ordered Sc₂Hf₀.₅Ti₀.₅O₅ in Amm2; HSE06; calculated band-gap energy: 4.92 eV
Ta₄N₅ in I4/m, Ca-for-Ta substitution, 25% Ca substitution; HSE06; electronic density of states near the Fermi level (within about 0.4 eV): 0.166 states/eV per atom
WMo₂Ge₆(010) surface in Fmmm, 8.2 Å thin film; MACE-MPA-0 (machine-learned potential); surface energy σ: 1.31 J/m^2
MnP-type tungsten phosphide in Pnma, In-for-W substitution, 1 of 16 replaced; r²SCAN+rVV10; electronic density of states near the Fermi level (within about 0.4 eV): 0.438 states/eV per atom
Ta₆MoW₄Co in Imm2; HSE12; volume per atom: 16.3 A^3/atom
Ti₂SiAsTe₂, two-dimensional crystal; PBEsol; electronic density of states near the Fermi level (within about 0.4 eV): 0.364 states/eV per atom
MgHf2O5 in Cmcm, (001) surface, 15.5 Å film; r²SCAN; ionisation energy: 5.64 eV
ScFeAl₂ in P4/mmm, neutral vacant Al site, 32-atom host supercell, chemical potentials taken from the elemental phases; MACE-MPA-0 (machine-learned potential); defect formation enthalpy ΔHf: 2.74 eV
SrCa₂Al, (110)-oriented film, roughly 8 angstroms thick, using the ordered phase's crystallographic axes; PBEsol+D3; work function φ: 2.94 eV
CoAgCu₅(112̄0) surface in R3m, 6.5 Å thin film; MACE-MPA-0 (machine-learned potential); surface energy σ: 1.27 J/m^2
Ti₂WRh in P4/mmm; PET-OMat-S (machine-learned potential); C44: 73.74 GPa; Voigt-Reuss-Hill Poisson ratio ν_VRH: 0.332; longitudinal wave velocity of the polycrystalline aggregate: 5.279 km s⁻¹; transverse acoustic velocity vT in polycrystalline form: 2.646 km s⁻¹; Debye temperature from elastic constants: 354.7 K
Cs4CaF5 in I4/m, neutral Cs vacancy, 30-atom cell; r²SCAN; average outward displacement of the defect's nearest neighbors: 0.198 Å; maximum host-atom displacement Δr_max: 0.259 Å
Cu₃Al₄(112̄0) surface in R3̄m, 5.6 Å thin film; PBEsol; surface energy σ: 1.31 J/m^2
NaMg2AlS4 in I-42m, (100) surface, 12.0 Å film; PBEsol; electron affinity: 3.95 eV
dicalcium cuprate in Immm, As-for-O substitution (next to 1 Cu), 1 of 15 replaced; HSE06 (remark: doubtful: the average over energy may be far from the value at the Fermi level itself, and can even change the other way); electronic density of states near the Fermi level (within about 0.4 eV): 0.104 states/eV per atom
CuZnAs in F4̄3m; HSE03; electronic density of states near the Fermi level (within about 0.4 eV): 0.194 states/eV per atom
MnP-type nickel germanide(010) surface, 5.1 Å thin film; PBEsol; surface energy σ: 1.67 J/m^2
TaVMoC₂(112̄0) surface in R3m, 7.6 Å thin film; PBEsol; surface energy σ: 3.40 J/m^2
VCrFe₂(110) surface in F4̄3m, 8.0 Å thin film; SOGGA; work function φ: 4.86 eV
CrIrAl₂ in Fm3̄m, neutral vacant Al site, 32-atom host supercell, chemical potentials taken from the elemental phases; SevenNet-l3i5 (machine-learned potential); defect formation enthalpy ΔHf: 2.83 eV
distrontium cuprate in Immm, Sc-for-Cu substitution, 1 of 5 replaced; r²SCAN+SOC (remark: doubtful: the average over energy may be far from the value at the Fermi level itself, and can even change the other way); electronic density of states near the Fermi level (within about 0.4 eV): 0.186 states/eV per atom
NbW₄Mo₂ in Fmm2; HISS; electronic density of states near the Fermi level (within about 0.2 eV): 0.309 states/eV per atom
MgCoO₃(0001) surface in R3̄, 18.0 Å thin film; PBEsol; calculated band-gap energy: 0.00 eV
NaInTiF₆ in P312, neutral F self-interstitial, 27 atoms per supercell; RS-DDH; calculated E_gap (HOMO-LUMO): 3.639 eV; M_tot per cell: 1 Bohr magnetons; maximum spin magnetic moment on a single atom: 0.210 Bohr magnetons